First-principles data

formula & symmetry & functional & plasma energy ħω_p [eV] & rms band velocity at the Fermi level [×10⁵ m/s] & ρ·λ [×10⁻¹⁶ Ω m²] & ωp,min [eV] & max. plasma freq. [eV] & product of bulk resistivity and mean free path (ρ0λ) along the optimal axis [×10⁻¹⁶ Ω m²] \\
\hline
tetragonal LaIrC & P42/mmc, tetragonal & r²SCAN & 5.02 & 7.20 & 14.4 & 2.97 & 5.78 & 11.1 \\
orthorhombic Cu4ZnGe & Cmcm, orthorhombic & r²SCAN & 6.73 & 8.43 & 9.79 & 5.49 & 7.48 & 8.23 \\